DFT results

GGA-PBEsol run on cubic RhPdNiAl (F-43m) (remark: without LO-TO splitting) finished: maximum zone-center phonon frequency (no LO-TO splitting) = 292 1/cm
HSEsol run on orthorhombic PtPd4Cu3 (Pmma) finished: DOS within ~0.4 eV of EF = 0.459 states/eV per atom
BEEF-vdW run on rhombohedral Rb2FeSe2O6 (R-3m), substitutional Ag impurity at the Fe site, 1 in 4 (remark: doubtful: it includes the strain energy of another functional's geometry) finished: ΔE_sub = 0.25 eV
GGA-PBEsol run on In7Te10 (R32), Al substituting for Te (site 3 of 5), 1 in 20 finished: total magnetization of the cell = 1 μB, largest single-site spin moment (m_max) = 0.264 μB
MACE-MPA-0 (machine-learned potential) run on tetragonal Ti2NiZn5 (I4/mmm) finished: bulk modulus B = 108 GPa
SCAN run on orthorhombic Sn2Te3 (Pnma), freestanding sheet, 2 layers finished: work function Φ = 4.95 eV
PET-MAD-S 1.6 (machine-learned potential) run on ZnSn2Bi (R3m), (11-20) surface, 4.4 Å film finished: surface energy γ = 0.24 J m-2
rVV10 run on trigonal Hf3S4Te2 (P3m1), substitutional Ta impurity at the Hf site (site 2 of 3), 1 in 12 finished: DOS within ~0.4 eV of EF = 0.311 states/eV per atom
vdW-DF2 run on MgSc5Pt4 (P4/mmm), neutral Mg vacancy, 40-atom cell finished: DOS within ~0.4 eV of EF = 0.777 states/eV per atom
GGA-PBEsol run on tetragonal Ca2BiAs (P4/mmm), neutral Bi self-interstitial, 32-atom cell, from the pure elements (remark: doubtful) finished: ΔEf = 2.27 eV
r²SCAN+SOC run on orthorhombic Pd2B (Pnnm), substitutional Zn impurity at the Pd site, 1 in 16 finished: DOS within ~0.4 eV of EF = 0.234 states/eV per atom
SevenNet-l3i5 (machine-learned potential) run on tetragonal Zr4Zn3Al(110) surface (P4/mmm), 4.3 Å film finished: surface energy γ = 1.33 J m-2
GGA-PBEsol run on trigonal NiCu5(10-10) surface (P-3m1), 6.5 Å film finished: DOS within ~0.2 eV of EF = 0.579 states/eV per atom, spin polarization near the Fermi level = -21.99 %, largest single-site spin moment (m_max) = 0.312 μB
r²SCAN run on tetragonal CoNi2Sb (P4/mmm), substitutional Sn impurity at the Sb site, 25% Sn finished: DOS within ~0.4 eV of EF = 0.881 states/eV per atom
GGA-PBEsol run on PuH2 (Fm-3m), neutral H vacancy, 24-atom cell, H-rich (remark: not the ground state) finished: ΔEf = 1.08 eV
r²SCAN run on tetragonal Zr4Ag(101) surface (I4/m), 7.1 Å film finished: work function Φ = 3.32 eV
r²SCAN-L run on Pd3In (Pmmn) finished: DOS within ~0.4 eV of EF = 0.477 states/eV per atom
SevenNet-l3i5 (machine-learned potential) run on cubic TaRhCu4 (F-43m), neutral Rh vacancy, 24-atom cell, from the pure elements finished: ΔEf = 2.88 eV
HSE run on tetragonal EuFe2Si2(101) surface (I4/mmm), 7.3 Å film finished: DOS within ~0.2 eV of EF = 0.327 states/eV per atom, spin polarization near the Fermi level = 63.35 %, largest single-site spin moment (m_max) = 6.785 μB
HSE06+D3(BJ) run on trigonal Bi2Sb4Te9 (P3m1), neutral Sb vacancy (site 4 of 4), 45-atom cell (remark: doubtful: the k-mesh, or the interpolation on it, may be too coarse) finished: calculated largest energy gap near the Fermi level = 0.472 eV
r²SCAN+D3(BJ) run on HfZrS2Se2 (P3m1), I substituting for Se (site 4 of 4), 1 in 16 finished: cell length a = 3.711 angstrom, cell length c = 24.31 angstrom, average distance from the dopant site to its 3 nearest neighbors = 2.960 angstrom, relative variation of the volume per atom = 0.746 %
r²SCAN+SOC run on rhombohedral Ba6Ga5O (R-3c), neutral Ga vacancy (4-fold site), 24-atom cell (remark: doubtful: the average over energy may be far from the value at the Fermi level itself, and can even change the other way) finished: DOS within ~0.4 eV of EF = 0.560 states/eV per atom
rVV10 run on monoclinic Ge3Sb2Se3Te3 (Cm) finished: DOS within ~0.4 eV of EF = 0.241 states/eV per atom
PET-OMat-S (machine-learned potential) run on monoclinic Zr2Ti6Si7Ge (Cm), neutral Ti vacancy (site 5 of 5), 32-atom cell, from the pure elements finished: ΔEf = 3.13 eV
HSE run on rhombohedral CaCr2HfO6 (R3), neutral O vacancy (4-fold site), 40-atom cell, from the pure elements (remark: doubtful: it includes the strain energy of another functional's geometry) finished: ΔEf = 5.02 eV
HSE run on Sc4NiCu3 (P4/mmm) (remark: doubtful: it includes the strain energy of another functional's geometry) finished: formation energy = -0.33 eV atom⁻¹
SevenNet-l3i5 (machine-learned potential) run on monoclinic Hg2Zn3Se5 (Cm), neutral Se self-interstitial, 30-atom cell, from the pure elements finished: ΔEf = 1.38 eV
HISS run on monoclinic MgPt2Si2 (C2/m) finished: calculated band gap = 0.00 eV
GGA-PBEsol run on hexagonal ZrRhAs (P-62m) finished: formation energy = -1.07 eV atom⁻¹
MGGAC run on triclinic CuSbS2 (copper antimony disulfide) (P-1), substitutional Ni impurity at the Cu site (2-fold site), 1 in 8 finished: total magnetization of the cell = 1.024 μB, largest single-site spin moment (m_max) = 0.875 μB
r²SCAN run on tetragonal SrCu2SiS4 (I-42m), substitutional In impurity at the Si site, 1 in 4 finished: cell length a = 6.289 angstrom, cell length c = 8.155 angstrom, average distance from the dopant site to its 4 nearest neighbors = 2.417 angstrom, relative variation of the volume per atom = 2.157 %
LDA run on rhombohedral NaBi2TaO6 (R3), neutral O vacancy (2-fold site), 40-atom cell, from the pure elements (remark: doubtful: it includes the strain energy of another functional's geometry) finished: ΔEf = 5.40 eV